DFT results

When the BaTiO₃–BiScO₃ heterointerface on BaTiO₃(001) is calculated with a dielectric-dependent hybrid+SOC (remark: this method failed a lab check: barrier for electrons), the conduction band offset of BiScO₃ with respect to BaTiO₃ is 1.022 eV.
We ran HSE06+SOC on the In₀.₅Al₀.₅As₀.₃₁₂₅Sb₀.₆₈₇₅–GaSb heterointerface on GaSb(001) and found that its conduction band offset of GaSb with respect to In₀.₅Al₀.₅As₀.₃₁₂₅Sb₀.₆₈₇₅ is -0.086 eV, its valence band offset of In₀.₅Al₀.₅As₀.₃₁₂₅Sb₀.₆₈₇₅ with respect to GaSb is -0.280 eV, its calculated Eg(In₀.₅Al₀.₅As₀.₃₁₂₅Sb₀.₆₈₇₅) is 0.956 eV and its calculated Eg(GaSb) is 0.589 eV.
We ran HSE06+SOC on InP0.25Sb0.75/In0.875Al0.125Sb on In0.875Al0.125Sb(001) (remark: a layer has next to no gap) and found that its conduction band offset of In₀.₈₇₅Al₀.₁₂₅Sb with respect to InP₀.₂₅Sb₀.₇₅ is 0.352 eV, its valence band offset of InP₀.₂₅Sb₀.₇₅ with respect to In₀.₈₇₅Al₀.₁₂₅Sb is -0.014 eV, its calculated Eg(InP₀.₂₅Sb₀.₇₅) is -0.033 eV and its calculated Eg(In₀.₈₇₅Al₀.₁₂₅Sb) is 0.305 eV.
We ran a dielectric-dependent hybrid+SOC on the β-Ga1.75Al0.25O3–β-Al1.25In0.25Ga0.5O3 heterointerface on β-Ga1.75Al0.25O3(2̄01) and found that its conduction band offset of β-Al1.25In0.25Ga0.5O3 with respect to β-Ga1.75Al0.25O3 is 0.602 eV, its calculated Eg(β-Ga1.75Al0.25O3) is 5.306 eV and its calculated Eg(β-Al₁.₂₅In₀.₂₅Ga₀.₅O₃) is 5.991 eV.
When the AlP₀.₁₈₇₅As₀.₈₁₂₅–Ga₀.₅In₀.₅P heterointerface on GaAs(001) is calculated with HSE06+SOC, the conduction band offset of Ga0.5In0.5P with respect to AlP0.1875As0.8125 is 0.133 eV, the valence band offset of AlP0.1875As0.8125 with respect to Ga0.5In0.5P is -0.153 eV, the calculated Eg(AlAs₀.₈₁₂₅P₀.₁₈₇₅) is 1.959 eV and the calculated Eg(In₀.₅Ga₀.₅P) is 1.940 eV.
We ran HSE06+SOC on the Ge₀.₀₆₂₅Si₀.₉₃₇₅–Ge₀.₆₅₆₂₅Si₀.₃₄₃₇₅ heterointerface on Ge(110) and found that its conduction band offset of Ge0.65625Si0.34375 with respect to Ge0.0625Si0.9375 is 0.388 eV, its valence band offset of Ge0.0625Si0.9375 with respect to Ge0.65625Si0.34375 is -0.293 eV, its calculated Eg(Si₀.₉₃₇₅Ge₀.₀₆₂₅) is 0.808 eV and its calculated Eg(Si₀.₃₄₃₇₅Ge₀.₆₅₆₂₅) is 0.902 eV.
We ran HSE06+SOC on the AlSb₀.₃₇₅As₀.₆₂₅–Ga₀.₈₁₂₅In₀.₁₈₇₅As heterointerface on AlAs(110) and found that its conduction band offset of Ga0.8125In0.1875As with respect to AlSb0.375As0.625 is -0.004 eV, its valence band offset of AlSb0.375As0.625 with respect to Ga0.8125In0.1875As is 0.026 eV, its calculated Eg(AlAs₀.₆₂₅Sb₀.₃₇₅) is 1.025 eV and its calculated Eg(In₀.₁₈₇₅Ga₀.₈₁₂₅As) is 1.048 eV.
We ran a dielectric-dependent hybrid+SOC on the β-Ga₂O₃–β-AlGaO₃ heterointerface on β-Al₀.₅Ga₁.₅O₃(001) and found that its conduction band offset of β-AlGaO₃ with respect to β-Ga₂O₃ is 0.944 eV, its calculated Eg(β-Ga₂O₃) is 5.150 eV and its calculated Eg(β-AlGaO₃) is 6.190 eV.
When the GaAs–Al₀.₈₁₂₅In₀.₁₈₇₅P heterointerface on GaP₀.₇₅Sb₀.₂₅(001) is calculated with HSE06+SOC, the conduction band offset of Al0.8125In0.1875P with respect to GaAs is -0.190 eV, the valence band offset of GaAs with respect to Al0.8125In0.1875P is 0.963 eV, the calculated Eg(GaAs) is 1.355 eV and the calculated Eg(In₀.₁₈₇₅Al₀.₈₁₂₅P) is 2.127 eV.
When Zn0.375Mg0.625S0.4375Te0.5625/InAs on InAs(110) is calculated with HSE06+SOC (remark: this method failed a lab check: barrier for electrons), the conduction band offset of InAs with respect to Zn₀.₃₇₅Mg₀.₆₂₅S₀.₄₃₇₅Te₀.₅₆₂₅ is -1.226 eV.
We ran HSE06+SOC on In0.5625Al0.4375As/GaSb on GaSb(110) and found that its conduction band offset of GaSb with respect to In₀.₅₆₂₅Al₀.₄₃₇₅As is 0.623 eV, its valence band offset of In₀.₅₆₂₅Al₀.₄₃₇₅As with respect to GaSb is -0.717 eV, its calculated Eg(In₀.₅₆₂₅Al₀.₄₃₇₅As) is 0.687 eV and its calculated Eg(GaSb) is 0.593 eV.
We ran a dielectric-dependent hybrid+SOC on β-Al0.25Ga1.75O3/β-Al1.25In0.5Ga0.25O3 on β-Al0.25Ga1.75O3(−201) and found that its conduction band offset of β-Al₁.₂₅In₀.₅Ga₀.₂₅O₃ with respect to β-Al₀.₂₅Ga₁.₇₅O₃ is 0.417 eV, its calculated Eg(β-Al₀.₂₅Ga₁.₇₅O₃) is 5.306 eV and its calculated Eg(β-Al₁.₂₅In₀.₅Ga₀.₂₅O₃) is 5.579 eV.
We ran HSE06+SOC on the GaP0.5625As0.4375–GaP heterointerface on GaP0.5625As0.4375(001) and found that its conduction band offset of GaP with respect to GaP0.5625As0.4375 is -0.237 eV, its valence band offset of GaP0.5625As0.4375 with respect to GaP is 0.169 eV, its calculated Eg(GaAs₀.₄₃₇₅P₀.₅₆₂₅) is 2.023 eV and its calculated Eg(GaP) is 1.955 eV.
When CdS0.625Se0.25Te0.125/Hg0.375Cd0.625S0.4375Se0.5Te0.0625 on InP(001) is calculated with HSE06+SOC, the conduction band offset of Hg₀.₃₇₅Cd₀.₆₂₅S₀.₄₃₇₅Se₀.₅Te₀.₀₆₂₅ with respect to CdS₀.₆₂₅Se₀.₂₅Te₀.₁₂₅ is -0.493 eV, the valence band offset of CdS₀.₆₂₅Se₀.₂₅Te₀.₁₂₅ with respect to Hg₀.₃₇₅Cd₀.₆₂₅S₀.₄₃₇₅Se₀.₅Te₀.₀₆₂₅ is -0.143 eV, the calculated Eg(CdS₀.₆₂₅Se₀.₂₅Te₀.₁₂₅) is 1.451 eV and the calculated Eg(Hg₀.₃₇₅Cd₀.₆₂₅S₀.₄₃₇₅Se₀.₅Te₀.₀₆₂₅) is 0.816 eV.
We ran HSE06+SOC on the Ga₀.₅₆₂₅In₀.₄₃₇₅As–Al₀.₃₇₅In₀.₆₂₅As heterointerface on InP(001) and found that its conduction band offset of Al0.375In0.625As with respect to Ga0.5625In0.4375As is 0.341 eV, its valence band offset of Ga0.5625In0.4375As with respect to Al0.375In0.625As is 0.180 eV, its calculated Eg(In₀.₄₃₇₅Ga₀.₅₆₂₅As) is 0.627 eV and its calculated Eg(In₀.₆₂₅Al₀.₃₇₅As) is 1.149 eV.
We ran HSE06+SOC on the GaSb₀.₈₇₅As₀.₁₂₅–Ga₀.₉₃₇₅Al₀.₀₆₂₅Sb heterointerface on InAs(001) and found that its conduction band offset of Ga0.9375Al0.0625Sb with respect to GaSb0.875As0.125 is 0.175 eV, its valence band offset of GaSb0.875As0.125 with respect to Ga0.9375Al0.0625Sb is -0.010 eV, its calculated Eg(GaAs₀.₁₂₅Sb₀.₈₇₅) is 0.487 eV and its calculated Eg(Al₀.₀₆₂₅Ga₀.₉₃₇₅Sb) is 0.652 eV.
When the Ge–GaP₀.₃₁₂₅As₀.₆₈₇₅ heterointerface on ZnSe(110) is calculated with HSE06+SOC (remark: this method failed a lab check: barrier for electrons), the conduction band offset of GaP0.3125As0.6875 with respect to Ge is 0.126 eV.
When Zn0.0625Mg0.9375S/ZnSe0.9375Te0.0625 on GaAs(001) is calculated with HSE06+SOC, the conduction band offset of ZnSe₀.₉₃₇₅Te₀.₀₆₂₅ with respect to Zn₀.₀₆₂₅Mg₀.₉₃₇₅S is -0.491 eV, the valence band offset of Zn₀.₀₆₂₅Mg₀.₉₃₇₅S with respect to ZnSe₀.₉₃₇₅Te₀.₀₆₂₅ is -1.711 eV, the calculated Eg(Zn₀.₀₆₂₅Mg₀.₉₃₇₅S) is 4.382 eV and the calculated Eg(ZnSe₀.₉₃₇₅Te₀.₀₆₂₅) is 2.180 eV.
When AlAs0.8125P0.1875/AlAs0.5625P0.4375 on AlAs0.8125P0.1875(110) is calculated with HSE06+SOC, the conduction band offset of AlAs₀.₅₆₂₅P₀.₄₃₇₅ with respect to AlAs₀.₈₁₂₅P₀.₁₈₇₅ is -0.072 eV, the valence band offset of AlAs₀.₈₁₂₅P₀.₁₈₇₅ with respect to AlAs₀.₅₆₂₅P₀.₄₃₇₅ is 0.086 eV, the calculated Eg(AlAs₀.₈₁₂₅P₀.₁₈₇₅) is 1.995 eV and the calculated Eg(AlAs₀.₅₆₂₅P₀.₄₃₇₅) is 2.009 eV.
When the PbHfO₃–SrSnO₃ heterointerface on SrSnO₃(001) is calculated with a dielectric-dependent hybrid+SOC (remark: this method failed a lab check: barrier for electrons), the conduction band offset of SrSnO₃ with respect to PbHfO₃ is -0.614 eV.
We ran HSE06+SOC on the AlSb–In₀.₂₅Ga₀.₇₅As₀.₅Sb₀.₅ heterointerface on GaSb(110) and found that its conduction band offset of In₀.₂₅Ga₀.₇₅As₀.₅Sb₀.₅ with respect to AlSb is -1.082 eV, its valence band offset of AlSb with respect to In₀.₂₅Ga₀.₇₅As₀.₅Sb₀.₅ is -0.202 eV, its calculated Eg(AlSb) is 1.433 eV and its calculated Eg(In₀.₂₅Ga₀.₇₅As₀.₅Sb₀.₅) is 0.149 eV.
When the Cd0.75Zn0.25S–Mg0.9375Zn0.0625S heterointerface on Cd0.75Zn0.25S(001) is calculated with HSE06+SOC, the conduction band offset of Mg0.9375Zn0.0625S with respect to Cd0.75Zn0.25S is 1.180 eV, the valence band offset of Cd0.75Zn0.25S with respect to Mg0.9375Zn0.0625S is 0.797 eV, the calculated Eg(Zn₀.₂₅Cd₀.₇₅S) is 2.310 eV and the calculated Eg(Zn₀.₀₆₂₅Mg₀.₉₃₇₅S) is 4.286 eV.
When the Sn₀.₀₃₁₂₅Ge₀.₉₆₈₇₅–Ge₀.₃₇₅Si₀.₆₂₅ heterointerface on Ge(001) is calculated with HSE06+SOC, the conduction band offset of Ge0.375Si0.625 with respect to Sn0.03125Ge0.96875 is -0.426 eV, the valence band offset of Sn0.03125Ge0.96875 with respect to Ge0.375Si0.625 is 0.414 eV, the calculated Eg(Ge₀.₉₆₈₇₅Sn₀.₀₃₁₂₅) is 0.614 eV and the calculated Eg(Si₀.₆₂₅Ge₀.₃₇₅) is 0.602 eV.
When the Ga₀.₆₂₅In₀.₃₇₅As–Ga₀.₁₈₇₅In₀.₈₁₂₅As heterointerface on InP(110) is calculated with HSE06+SOC, the conduction band offset of Ga0.1875In0.8125As with respect to Ga0.625In0.375As is -0.036 eV, the valence band offset of Ga0.625In0.375As with respect to Ga0.1875In0.8125As is -0.079 eV, the calculated Eg(In₀.₃₇₅Ga₀.₆₂₅As) is 0.575 eV and the calculated Eg(In₀.₈₁₂₅Ga₀.₁₈₇₅As) is 0.460 eV.
We ran HSE06+SOC on the InSb₀.₅As₀.₅–Al₀.₄₃₇₅In₀.₅₆₂₅Sb heterointerface on In₀.₃₇₅Al₀.₆₂₅Sb(001) and found that its conduction band offset of Al0.4375In0.5625Sb with respect to InSb0.5As0.5 is 0.927 eV, its valence band offset of InSb0.5As0.5 with respect to Al0.4375In0.5625Sb is -0.087 eV, its calculated Eg(InAs₀.₅Sb₀.₅) is 0.068 eV and its calculated Eg(In₀.₅₆₂₅Al₀.₄₃₇₅Sb) is 0.908 eV.
When the GaAs–Ga₀.₃₁₂₅Al₀.₆₈₇₅As heterointerface on GaAs(110) is calculated with HSE06+SOC, the conduction band offset of Ga0.3125Al0.6875As with respect to GaAs is 0.252 eV, the valence band offset of GaAs with respect to Ga0.3125Al0.6875As is 0.393 eV, the calculated Eg(GaAs) is 1.304 eV and the calculated Eg(Al₀.₆₈₇₅Ga₀.₃₁₂₅As) is 1.950 eV.
When GaAs/Al0.5625Ga0.4375As0.625P0.375 on GaAs(001) is calculated with HSE06+SOC, the conduction band offset of Al₀.₅₆₂₅Ga₀.₄₃₇₅As₀.₆₂₅P₀.₃₇₅ with respect to GaAs is 0.141 eV, the valence band offset of GaAs with respect to Al₀.₅₆₂₅Ga₀.₄₃₇₅As₀.₆₂₅P₀.₃₇₅ is 0.448 eV, the calculated Eg(GaAs) is 1.304 eV and the calculated Eg(Al₀.₅₆₂₅Ga₀.₄₃₇₅As₀.₆₂₅P₀.₃₇₅) is 1.893 eV.
When the Hg₀.₀₆₂₅Mg₀.₉₃₇₅S₀.₆₂₅Te₀.₃₇₅–Al₀.₁₈₇₅In₀.₈₁₂₅As heterointerface on InP(110) is calculated with HSE06+SOC (remark: this method failed a lab check: barrier for electrons), the conduction band offset of Al0.1875In0.8125As with respect to Hg0.0625Mg0.9375S0.625Te0.375 is -0.884 eV.
We ran a dielectric-dependent hybrid+SOC on the PbTiO₃–La₀.₅Y₀.₅Al₀.₇₅Ga₀.₂₅O₃ heterointerface on NdGaO₃(001) (remark: this method failed a lab check: barrier for electrons) and found that its conduction band offset of La₀.₅Y₀.₅Al₀.₇₅Ga₀.₂₅O₃ with respect to PbTiO₃ is 3.084 eV.
We ran HSE06+SOC on the InP–In₀.₇₅Al₀.₂₅P₀.₉₃₇₅Sb₀.₀₆₂₅ heterointerface on InP(001) and found that its conduction band offset of In₀.₇₅Al₀.₂₅P₀.₉₃₇₅Sb₀.₀₆₂₅ with respect to InP is 0.251 eV, its valence band offset of InP with respect to In₀.₇₅Al₀.₂₅P₀.₉₃₇₅Sb₀.₀₆₂₅ is -0.100 eV, its calculated Eg(InP) is 1.384 eV and its calculated Eg(In₀.₇₅Al₀.₂₅P₀.₉₃₇₅Sb₀.₀₆₂₅) is 1.535 eV.
We ran HSE06+SOC on the GaP₀.₁₈₇₅As₀.₈₁₂₅–AlP heterointerface on GaAs(001) and found that its conduction band offset of AlP with respect to GaP0.1875As0.8125 is -0.427 eV, its valence band offset of GaP0.1875As0.8125 with respect to AlP is 0.854 eV, its calculated Eg(GaAs₀.₈₁₂₅P₀.₁₈₇₅) is 1.459 eV and its calculated Eg(AlP) is 1.886 eV.
When the GaSb–Al₀.₇₅In₀.₂₅Sb heterointerface on GaSb(001) is calculated with HSE06+SOC, the conduction band offset of Al0.75In0.25Sb with respect to GaSb is 0.435 eV, the valence band offset of GaSb with respect to Al0.75In0.25Sb is 0.239 eV, the calculated Eg(GaSb) is 0.589 eV and the calculated Eg(In₀.₂₅Al₀.₇₅Sb) is 1.262 eV.